{"compound": "CaAg2Sn2", "space_group": "Fmmm", "method": "DFT-r2SCAN", "average DOS within approximately ±0.4 eV of the Fermi level [states/eV per atom]": 0.364}